Computed values

crystal	space group	case	functional	remark	result
Y2ZrO5	Cmc2_1	-	an optimally tuned hybrid with spin-orbit coupling	-	calculated bandgap energy 7.12 eV
Zr3GeO8	I-42m	-	GGA-PBEsol	-	formation enthalpy -3.08 eV/atom
Ta4FeGe	P4/mcc	-	r²SCAN	-	magnetic moment per atom 0.00 μ_B/atom
Pr2WC2(001) surface	P4_2/mnm	-	r²SCAN	-	E_ad of H using r²SCAN -0.90 eV
magnesite (MgCO3)	R-3c	-	r²SCAN	-	elongation of the Wulff shape 1; equilibrium morphology flatness 1.48; percentage of total facet area from the dominant form in the equilibrium morphology 93 %; weighted surface energy γ̄ (Wulff shape) 0.65 J m⁻²; 5 nm particle formation energy -2.160 eV/atom; particle sphericity from the Wulff construction 0.81
K2CdO2	Pbcn	(100) surface	band alignment (HSE06, as a correction to r²SCAN+rVV10)	-	HER driving force of conduction-band electrons at pH 7 from HSE06 3.08 eV; HSE06 driving force for water oxidation at pH 7 -1.52 eV; limiting overpotential available for splitting neutral water on the most stable crystal face at the HSE06 level -1.52 eV
CeRu2CP	Cmcm	-	r²SCAN	the magnetic order is undecided	magnetic moment per atom 0.00 μ_B/atom
CoIn3(112) surface	P4_2/mnm	spin polarisation off	RPBE	-	surface energy σ 0.60 J m⁻²
TiVCu2(110) surface	P4/nmm	-	r²SCAN	-	work function φ 4.54 eV
BiFe7(PO4)8	P1	-	r²SCANh	-	energy gap at the r²SCANh level 3.45 eV; difference between the direct and fundamental band gaps (r2SCANh) 0.02 eV
Cu2GaBS4(102) surface	I-4	-	r²SCAN	-	surface energy σ 0.53 J m⁻²
Ba2Ga3Ge	Fmmm	vacancy: Ga2	r²SCAN, with the LDA for the positron	-	bulk positron lifetime 223 ps; share of the positron within 2 Å of the missing Ga2 53 %
Cs2Cu2SnTe4	Ibam	no spin	r²SCAN+rVV10	-	formation enthalpy -0.59 eV/atom
ScTaC	P-3m1	(0001) surface	r²SCAN+rVV10	-	work function φ 3.99 eV
Ti3PtC2	P6_3/mmc	-	r²SCAN	-	magnetic moment per atom 0.00 μ_B/atom
orthorhombic Y2TiO5	Pnma	-	the study of doping limits (r²SCAN, against HSE06's band edges)	-	n-type Fermi-level pinning position below the conduction band edge 0.03 eV; lowest Fermi level attainable by p-type doping, referenced to the VBM 1.39 eV